Computed values

Cr (space group Im-3m); DFT-LDA; near-Fermi-level density of states (DOS, window half-width ≈ 0.4 eV) 0.774 states/eV per atom
TaTiSi2 (space group Pmc21, orthorhombic), 2/2 SL; DFT (PBEsol); near-Fermi-level density of states (DOS, window half-width ≈ 0.4 eV) 0.508 states/eV per atom
NiAgIn4 (space group P4/mbm, tetragonal), 2/2 SL; LAK; near-Fermi-level density of states (DOS, window half-width ≈ 0.4 eV) 0.416 states/eV per atom
Ba2AgIrS4 (space group Amm2), 2 + 2 superlattice; r2SCAN meta-GGA; near-Fermi-level density of states (DOS, window half-width ≈ 0.4 eV) 0.406 states/eV per atom
ordered Zr1.5Ti1.5Sn (space group P-3m1, trigonal), 2/2 SL; DFT-LDA; near-Fermi-level density of states (DOS, window half-width ≈ 0.4 eV) 1.172 states/eV per atom
MoFePt2 (space group P4/mmm, tetragonal); r2SCAN meta-GGA; near-Fermi-level density of states (DOS, window half-width ≈ 0.4 eV) 0.585 states/eV per atom; electron spin polarization in an energy window around E_F -21.20 %; G_VRH 128.8 GPa; aggregate Young's modulus Y (VRH) 329.2 GPa; C11 509.3 GPa; C12 70.79 GPa
Ag2Ga (space group Cmcm, orthorhombic); WC; near-Fermi-level density of states (DOS, window half-width ≈ 0.4 eV) 0.280 states/eV per atom
Sr2Fe2Bi2N (space group C2/m); DFT-LDA (remark: not the ground state); near-Fermi-level density of states (DOS, window half-width ≈ 0.4 eV) 0.697 states/eV per atom; largest on-site spin moment 0.000 Bohr magnetons; electron spin polarization in an energy window around E_F -4.00 %